Computed values

We ran r2SCAN on Ta2W3C2N3 (P3m1) and found that its density of states within about 0.2 eV of the Fermi level is 0.197 states/eV per atom. When Sc2GeTe (R-3m) is calculated with SCAN, the density of states within about 0.2 eV of the Fermi level is 0.146 states/eV per atom. When Ni6Ge2Si (P-62m) (-1% biaxial strain in the (0001) plane) is calculated with LDA, the density of states within about 0.2 eV of the Fermi level is 0.300 states/eV per atom. When ScMnRhPt (F-43m) is calculated with MS2, the density of states within about 0.2 eV of the Fermi level is 0.409 states/eV per atom, the mean Fermi velocity is 4.394 10⁵ m/s, the spin polarisation near the Fermi level is 10.61 % and the largest spin moment on one atom is 4.051 μB. We ran LAK on PdNiO2 (R-3m) and found that its density of states within about 0.2 eV of the Fermi level is 0.605 states/eV per atom and its mean Fermi velocity is 2.927 10⁵ m/s. We ran r2SCAN on Ti2Zr4B3C (C2) (on the lattice of Hf2Zr4B3C) and found that its density of states within about 0.2 eV of the Fermi level is 0.539 states/eV per atom. We ran HSE06 on L10 MnRh and found that its density of states within about 0.2 eV of the Fermi level is 0.486 states/eV per atom, its spin polarisation near the Fermi level is 18.70 % and its largest spin moment on one atom is 4.311 μB. Experiment gives MnRh (P4/mmm) an ordered moment of 2.3 μB (tetragonal CuAu (L1_0) type, for Mn, 77 K, neutron diffraction). When TiPt4Al (Cmmm) (on the lattice of TiCu4Al) is calculated with PBEsol, the density of states within about 0.2 eV of the Fermi level is 0.587 states/eV per atom.